Simulation summary

Q: What does r²SCAN+rVV10 give for Al₂MoSe₄ in C2/m?
A: The V/N is 23 Å³/atom.